Simulation summary

Formula & System & Theory & e²qQ/h for ⁶⁹Ga [MHz] & EFG asymmetry parameter η & Site spin magnetisation (Voronoi-cell integration) [electrons] & l = 0 projected spin population in the atom's PAW sphere [electrons] & Atomic p spin population ρ_p (PAW sphere) [electrons] & d contribution to the site's PAW-sphere spin magnetisation [electrons] \\
\hline
wurtzite gallium mononitride & N–N defect pair (Nᵢ–Nᵢ), charge +1, spin 1/2, about C1 symmetry, nucleus: Ga with 4 N at 1.93 to 1.95 Å, 2.85 Å from the atom with the most spin & HSE & 15.7 & 0.49 & 0.012 & 0.004 & 0.009 & 0.002 \\